Computed values

| crystal | space group | system | theory | result |
|---|---|---|---|---|
| CaBiO2Cl | P21/m | - | r2SCAN+rVV10 | density 5.71 g/cm3; formation energy with respect to competing phases 13 meV per atom; cohesive energy of the solid 4.63 eV/atom |
| LaLiRb2H6 | Fm-3m, No. 225 | (111) surface | r²SCAN | specific surface energy 0.17 J m-2 |
| Bi4Ca12SrSe2Br10 | I4/mmm, No. 139 | sodium-on-calcium substitution (Na(Ca)) | r2SCAN, against HSE06's band edges | defect acceptor level above the valence band edge 0.11 eV; deepest defect level measured from the nearest band edge 0.11 eV |
| Ag24OS7Br8 | P-1, No. 2 | - | r2SCANh | calculated lowest direct bandgap 1.09 eV; calculated band gap with SOC 1.04 eV; density 6.55 g/cm3; formation energy with respect to competing phases 64 meV per atom |